r2SCAN predicts that Sc3ZrIn (space group C2/m) has a plasma frequency of 2.47 eV, a rms Fermi velocity of 2.64 ×10⁵ m/s, a resistivity times mean free path of 23.6 ×10⁻¹⁶ Ω m², a lowest plasma frequency of 1.56 eV, a highest plasma frequency of 3.51 eV and a resistivity times mean free path along best axis of 13.3 ×10⁻¹⁶ Ω m².